## Al$_{5}$Ni$_{3}$Pt$_{2}$ in P4/mmm, no. 123, neutral Pt-on-Al antisite (site 3 of 3), supercell size: 40 atoms, reference: pure elements
r2SCAN+rVV10 results
remark: doubtful: it includes the strain energy of another functional's geometry
formation energy E$_{f}$: 0.56 eV

## La$_{5}$As$_{4}$Sb in C2/m, no. 12
GGA-PBEsol results
enthalpy of formation: -1.47 eV/atom

## Cs2TaI6 in Fm-3m, (111) surface, 19.7 Å film
LDA results
vacuum work function: 4.11 eV

## RhZr$_{6}$Sb$_{2}$ in P31m, no. 157, In incorporated on the Sb sublattice, sublattice concentration 1/6
r²SCAN results
energy of substitution: 1.51 eV

## orthorhombic perovskite potassium metaniobate, Sn incorporated on the Nb sublattice, sublattice concentration 1/8
AM05 results
remark: doubtful
total magnetic moment per cell: 0.358 μB
largest atomic spin magnetic moment: 0.023 μB

## Ni$_{5}$Pt$_{2}$Fe$_{3}$(110) in P4/mmm, no. 123, t$_{film}$ = 7.3 Å
GGA-PBEsol results
average DOS within approximately ±0.2 eV of the Fermi level: 1.122 states/eV per atom
degree of spin polarisation around E$_{F}$: -56.29 %
largest atomic spin magnetic moment: 3.035 μB

## Ti$_{3}$LaO$_{7}$ in P2$_{1}$/m, no. 11, Cl incorporated on the O sublattice (site 5 of 7), sublattice concentration 1/28
GGA-PBEsol results
energy of substitution: 3.99 eV

## In$_{3}$Ag$_{8}$Sr$_{3}$ in C2/m, no. 12, Sn incorporated on the In sublattice (next to 6 Ag and 2 In), sublattice concentration 1/6
r²SCAN results
average DOS within approximately ±0.4 eV of the Fermi level: 0.432 states/eV per atom

## BaSrAl4 in F-43m, neutral Sr-on-Ba antisite, 24-atom cell
GGA-PBEsol results
average DOS within approximately ±0.4 eV of the Fermi level: 0.510 states/eV per atom

## WMoSeTe3, S substituting for Te (site 1 of 3) in a sheet, 1 in 18
HISS+SOC results
remark: doubtful
CBM depth below vacuum: 3.89 eV

## Al$_{3}$NiSr$_{3}$Ge$_{2}$ in P31m, no. 157, neutral native Al interstitial, supercell size: 27 atoms, reference: pure elements
r²SCAN results
formation energy E$_{f}$: 0.19 eV

## ZrLaAs in P4/nmm, no. 129
HSE results
calculated E$_{gap}$: 0.00 eV

## Ga$_{3}$PtY$_{3}$ in P$\bar{1}$, no. 2, Zn incorporated on the Ga sublattice (next to 1 Ga and 3 Pt), sublattice concentration 1/12
GGA-PBEsol results
average DOS within approximately ±0.4 eV of the Fermi level: 0.741 states/eV per atom

## GaAl$_{3}$S$_{6}$ in Cm, no. 8
r²SCAN results
average nearest-neighbor distance around Ga (CN = 4): 2.298 Å
average nearest-neighbor distance around Al (CN = 4): 2.270 Å

## CoAl4 in I4/mmm, neutral Al-on-Co antisite, 25-atom cell
GGA-PBEsol results
average DOS within approximately ±0.4 eV of the Fermi level: 0.393 states/eV per atom

## AlCuNi in I4mm, no. 107
r²SCAN results
enthalpy of formation: -0.36 eV/atom

## PtNi3CuAl3 in P4mm, Rh substituting for Pt, 1 in 4
r²SCAN results
energy of substitution: 0.10 eV

## BeH$_{2}$O$_{2}$ in P2$_{1}$2$_{1}$2$_{1}$, no. 19, B incorporated on the Be sublattice, sublattice concentration 1/8
HSE results
remark: doubtful: it includes the strain energy of another functional's geometry
energy of substitution: 4.66 eV

## Cu$_{2}$Y$_{2}$P$_{3}$ in P$\bar{1}$, no. 2, neutral P-on-Cu antisite (site 2 of 2), 28 atoms per supercell
AM05 results
average DOS within approximately ±0.4 eV of the Fermi level: 0.236 states/eV per atom

## IrPdNi2Si2 in P4mm
HSE results
calculated E$_{gap}$: 0.00 eV

## HCoOCl in P6$_{3}$mc, no. 186, Fe incorporated on the Co sublattice, 5.56% Fe-doped
GGA-PBEsol results
total magnetic moment per cell: 55 μB
largest atomic spin magnetic moment: 3.644 μB

## D019 Co$_{3}$Ti(10$\bar{1}$0), t$_{film}$ = 8.7 Å
r²SCAN results
remark: doubtful
magnetization M: 0.89 μ_B/atom

## VTaSi in P$\bar{6}$2m, no. 189, neutral vanadium-on-Si antisite (9-fold site), supercell size: 27 atoms, reference: pure elements
MACE-MPA-0 (machine-learned potential) results
formation energy E$_{f}$: 2.96 eV

## Bi2TiO5 in Cmc21, S substituting for O (1-fold site), 1 in 20
GAM results
calculated largest energy gap near the Fermi level: 2.633 eV
calculated energy of the lowest unoccupied state relative to the highest occupied state: 2.633 eV

## Pt$_{2}$LuSi$_{2}$ in P4/nmm, no. 129, Sc incorporated on the Lu sublattice, sublattice concentration 1/8
N12 results
remark: doubtful: it includes the strain energy of another functional's geometry
energy of substitution: 0.50 eV

## InNaFr$_{2}$F$_{6}$ in Fm$\bar{3}$m, no. 225
GGA-PBEsol results
lowest optical-branch frequency at the BZ center (negative for an imaginary mode): 56.45 cm^-1

## Sc6SbS4 in P21/m
N12 results
average DOS within approximately ±0.4 eV of the Fermi level: 0.654 states/eV per atom

## rutile titanium(IV) oxide, Li incorporated on the Ti sublattice, sublattice concentration 1/16
r²SCAN results
lattice constant a: 4.607 Å
c-axis lattice parameter: 2.963 Å
average distance from the dopant site to its 6 nearest neighbors: 2.086 Å
volumetric strain based on volume per atom: 0.768 %

## Zr2In in P63/mmc, neutral H interstitial, 36-atom cell
AM05 results
average DOS within approximately ±0.4 eV of the Fermi level: 1.000 states/eV per atom

## Au5Zn4Ge in P4/mmm, (110) surface, 4.5 Å film
r²SCAN results
vacuum work function: 4.64 eV

## In$_{3}$HgZn$_{2}$P$_{3}$S$_{3}$ in Cm, no. 8
HSE results
crystallographic density D$_{x}$: 5.000 g/cm3
average nearest-neighbor distance ⟨d$_{NN}$⟩: 2.436 Å
lattice constant a: 7.077 Å
lattice parameter b: 12.27 Å
c-axis lattice parameter: 7.026 Å
conventional unit cell angle β: 109.6 deg

## Mg6PtIn2 in P31m, Co substituting for Pt, 1 in 6
SG4 results
average DOS within approximately ±0.4 eV of the Fermi level: 0.389 states/eV per atom